DFT results

We ran DFT-r2SCAN on Re2Al(105) (space group I4/mmm) and found that its WF is 4.57 eV.